## orthorhombic Cs2Se3 (space group Cmc21), using the Cs2Te3 cell parameters
DFT (LDA) results
calculated band gap: 0.68 eV

## rhombohedral Si4GeSn3 (space group R3m), under biaxial strain of -0.8% in the (0001) plane
DFT-PBEsol results
calculated band gap: 0.00 eV

## hexagonal ReMoSe4 (space group P-6m2), P = 1.5 GPa
rev-vdW-DF2 results
calculated band gap: 0.00 eV

## cubic hafnia (HfO2) (space group Pa-3)
hybrid DFT (HSE06) results
calculated band gap: 5.44 eV
observed: HfO2 (monoclinic, P21/c): band gap = 5.7 eV